DFT results

rev-vdW-DF2 predicts that TiF3 adsorbed on Al-terminated Al3Ti(110) (remark: this method missed its lab check) has an adsorption energy, with more negative values meaning stronger binding of -2.49 eV and a formation energy, ΔE_form, using solid Ti, HF gas and H2 gas as references of -5.69 eV.
optB88-vdW//rev-vdW-DF2 gives cyclo[CH2CH2CH2CH2CH2CH2] adsorbed on Si-terminated Mo3Si(110) (remark: the same calculation in rev-vdW-DF2 missed its lab check) an adsorption energy, with more negative values meaning stronger binding of -0.63 eV and a formation energy relative to CH4(g) and H2(g) of 3.20 eV.
optB88-vdW//rev-vdW-DF2 gives Ru(C6H6)(chd) adsorbed on Ru(0001) precovered with 5.0 O per nm² (1.59 nm² cell, chd: 1,3-cyclohexadiene) (remark: the same calculation in rev-vdW-DF2 missed its lab check on clean surfaces) an adsorption energy, with more negative values meaning stronger binding of -1.59 eV and a ΔΔE_ads vs. clean surface (positive = weaker binding) of 0.06 eV.
ωB97M-V//r²SCAN+rVV10 gives CO2 adsorbed on bare amorphous InGaZnO4 (coverage 0.86 per nm², intact) (remark: not checked against measurements; one small patch, and a learned potential made the glass; a bond of the surface opens) an E_ad (negative values indicate attraction to the surface) of -1.38 eV.
rev-vdW-DF2//r²SCAN+rVV10 predicts that HfCp(NMe2)3 adsorbed on bare rutile SnO2(110) (coverage 0.78 per nm², intact) (remark: not checked against measurements; partly dissociated, with a bond stretched by over 18%; electrons probably enter the slab's conduction band, so it's sensitive to the cell and method; a lower structure may have been missed; depends on the slab's thickness; at best metastable, as a reacted form is lower in r2SCAN+rVV10) has an E_ad (negative values indicate attraction to the surface) of -2.87 eV.
RPBE//rev-vdW-DF2 gives SiCl2(CH3)2 adsorbed on Ir(111) (remark: the same calculation in rev-vdW-DF2 missed its lab check) an adsorption energy, with more negative values meaning stronger binding of 0.40 eV and a formation energy referenced to gas-phase CH4, SiH4, HCl and H2 of -0.61 eV.
ωB97M-V//r²SCAN+rVV10 predicts that AlMe3 adsorbed on dried amorphous SiO2, with strained, exposed Si and 1.4 free OH per nm² (coverage 0.69 per nm², intact) (remark: the same calculation in r2SCAN+rVV10 missed its lab check; partly dissociated, with a bond stretched by over 18%; one small patch, and a learned potential made the glass; counts from the monomer, though the vapour can be largely dimers; the surface is metastable, as it has a lower form; at best metastable, as a reacted form is lower in r2SCAN+rVV10) has an E_ad (negative values indicate attraction to the surface) of -1.48 eV.
ωB97M-V//r²SCAN+rVV10 predicts that SiMe3Cl adsorbed on amorphous HfO2 with 6.7 OH per nm² (coverage 0.84 per nm², intact) (remark: not checked against measurements; one small patch, and a learned potential made the glass) has an E_ad (negative values indicate attraction to the surface) of -0.94 eV.
RPA@PBEsol//r²SCAN+rVV10 predicts that HNMe2 adsorbed on amorphous Al2O3 with 7.2 OH per nm² (coverage 0.90 per nm², intact) (remark: not checked against measurements; one small patch, and a learned potential made the glass; the surface is metastable, as it has a lower form) has an E_ad (negative values indicate attraction to the surface) of -1.33 eV.
ωB97M-V//r²SCAN+rVV10 gives EtCOOH adsorbed on amorphous Si2N2O with 1.7 NH2, 3.4 OH and 3.4 NH per nm² (coverage 0.85 per nm², intact) (remark: not checked against measurements; one small patch, and a learned potential made the glass; the surface is metastable, as it has a lower form) an E_ad (negative values indicate attraction to the surface) of -0.95 eV.
RPA+rSE@PBEsol//r²SCAN+rVV10 predicts that SiMe3(NMe2) adsorbed on hydroxylated monoclinic ZrO2(-111), with 4.5 bridging OH per nm² (coverage 0.75 per nm², intact) (remark: not checked against measurements; a bond of the surface opens) has an E_ad (negative values indicate attraction to the surface) of -0.96 eV.
r²SCAN+rVV10 predicts that MoO2Cl2 adsorbed on Si(111), with one Cl on each top Si atom (coverage 0.87 per nm², intact) (remark: not checked against measurements) has an E_ad (negative values indicate attraction to the surface) of -0.31 eV.
rev-vdW-DF2 predicts that MeOH adsorbed on W(110), with half a layer of O in threefold hollows (2×1) (coverage 0.88 per nm², intact) (remark: not checked against measurements) has an E_ad (negative values indicate attraction to the surface) of -0.82 eV.
CCSD(T)-corrected RPA+rSE//r²SCAN+rVV10 predicts that the β-Si3N4(0001) surface bearing 6.0 NH2 and 6.0 NH per nm², with adsorbed SiH2Cl2 (coverage 0.67 per nm², intact) (remark: not checked against measurements) has an E_ad (negative values indicate attraction to the surface) of -0.49 eV.
r²SCAN+rVV10 predicts that the MoO2Cl2 adsorption complex on clean Ni(111) (coverage 1.20 per nm², intact) (remark: this method missed its lab check; at best metastable, as a reacted form is lower in r2SCAN+rVV10) has an E_ad (negative values indicate attraction to the surface) of -2.45 eV.
rev-vdW-DF2 predicts that CH2F2 adsorbed on bare Cu(111) (coverage 1.14 per nm², intact) (remark: the same calculation in r2SCAN+rVV10 missed its lab check) has an E_ad (negative values indicate attraction to the surface) of -0.17 eV.
rev-vdW-DF2//r²SCAN+rVV10 predicts that (2,4-dimethylpentadienyl)(ethylcyclopentadienyl)ruthenium adsorbed on 4H-SiC(0001), with one OH on each top Si atom (coverage 1.02 per nm², intact) (remark: not checked against measurements; an idealized termination) has an E_ad (negative values indicate attraction to the surface) of -0.64 eV.
r²SCAN+rVV10 gives TiF4 on unpassivated CoSi2(111), Si-Co-Si trilayer-terminated (coverage 0.91 per nm², intact) (remark: not checked against measurements) an E_ad (negative values indicate attraction to the surface) of -1.05 eV.
r²SCAN+rVV10 gives adsorption structure of SiH4 on bare, non-hydroxylated m-WO3(001) (coverage 0.92 per nm², intact) (remark: not checked against measurements; at best metastable, as a reacted form is lower in r2SCAN+rVV10) an E_ad (negative values indicate attraction to the surface) of -0.49 eV.
HSE06-D3//r²SCAN+rVV10 predicts that RuO4 adsorbed on a freestanding MoS2 monolayer with one S vacancy per 16 top-layer S sites (coverage 0.72 per nm², intact) (remark: not checked against measurements; at best metastable, as a reacted form is lower in r2SCAN+rVV10) has an E_ad (negative values indicate attraction to the surface) of -0.61 eV.
vdW-DF2 predicts that Al(NMe2)3 adsorbed on bare Mo(110) (coverage 0.89 per nm², intact) (remark: the same calculation in r2SCAN+rVV10 missed its lab check; counts from the monomer, though the vapour can be largely dimers) has an E_ad (negative values indicate attraction to the surface) of -1.85 eV.
rev-vdW-DF2//r²SCAN+rVV10 predicts that HfCp(NMe2)3 adsorbed on bare bixbyite Y2O3(111) (coverage 0.52 per nm², intact) (remark: not checked against measurements) has an E_ad (negative values indicate attraction to the surface) of -2.35 eV.
HSE06-D3//r²SCAN+rVV10 predicts that Hf(NMe2)4 adsorbed on diamond(100)-(2×1), with one H on each dimer atom (coverage 0.99 per nm², intact) (remark: not checked against measurements) has an E_ad (negative values indicate attraction to the surface) of -0.78 eV.
r²SCAN+rVV10 gives EtSH adsorbed on Ge(100)-(2×1), with one OH and one H on each dimer, and every OH on the same side of the row (coverage 0.78 per nm², intact) (remark: not checked against measurements) an E_ad (negative values indicate attraction to the surface) of -0.61 eV.
RPBE//rev-vdW-DF2 gives SiFI3 on Si-terminated hexagonal MoSi2(10-11) (remark: the same calculation in rev-vdW-DF2 missed its lab check) an adsorption energy, with more negative values meaning stronger binding of 0.32 eV and a formation energy referenced to gas-phase HF, SiH4, HI and H2 of -2.49 eV.
optB88-vdW//rev-vdW-DF2 gives AlI_ad on the NiAl(110) facet terminated by both Al and Ni and already bearing I adatoms at an areal density of 3.2 nm⁻² (0.94 nm² cell) (remark: the same calculation in rev-vdW-DF2 missed its lab check on clean surfaces) an adsorption energy, with more negative values meaning stronger binding of -2.57 eV and a ΔΔE_ads vs. clean surface (positive = weaker binding) of -0.22 eV.
rev-vdW-DF2//r²SCAN+rVV10 gives AlEt3 adsorbed on hydroxylated hexagonal La2O3(0001), with 10.0 OH per nm² (coverage 0.83 per nm², intact) (remark: not checked against measurements; one of several forms of this termination; counts from the monomer, though the vapour can be largely dimers; the surface is metastable, as it has a lower form) an E_ad (negative values indicate attraction to the surface) of -2.12 eV.
r²SCAN+rVV10//rev-vdW-DF2 predicts that surface-bound SiBr2 on (210)-oriented TiSi (silicon termination, axial lengths b < c < a) (remark: the same calculation in rev-vdW-DF2 missed its lab check) has an adsorption energy, with more negative values meaning stronger binding of -2.84 eV and a formation energy relative to HBr(g), SiH4(g) and H2(g) of -2.78 eV.
RPBE-D3//r²SCAN+rVV10 gives octafluorocyclobutane adsorbed on Si0.5Ge0.5(100)-(2×1), with one Cl on each dimer atom (coverage 0.82 per nm², intact) (remark: not checked against measurements; one random arrangement of the alloy) an E_ad (negative values indicate attraction to the surface) of -0.13 eV.
HSE06-D3//r²SCAN+rVV10 predicts that AlMe2Cl adsorbed on bare bixbyite In2O3(111) (coverage 0.56 per nm², intact) (remark: not checked against measurements; counts from the monomer, though the vapour can be largely dimers) has an E_ad (negative values indicate attraction to the surface) of -3.19 eV.
rev-vdW-DF2 predicts that atomic Cl adsorbed on Si-terminated NiSi2(111) precovered with 3.3 (EtCp) per nm² (1.54 nm² cell) (remark: this method missed its lab check on clean surfaces; the layer rearranges into a lower form than its reference; the search may have missed a lower arrangement of the layer) has an adsorption energy, with more negative values meaning stronger binding of -3.21 eV.
rev-vdW-DF2 predicts that CH3I(ads) on Si-terminated TiSi2(111), C54 phase (remark: this method missed its lab check) has an adsorption energy, with more negative values meaning stronger binding of -0.57 eV and a formation energy relative to CH4(g), HI(g) and H2(g) of 0.09 eV.